DFT results

| formula | space group | functional | density of states N(E) averaged over approximately E_F ± 0.2 eV [states/eV per atom] |
|---|---|---|---|
| hexagonal HfZrWC | No. 187 | r²SCAN | 0.799 |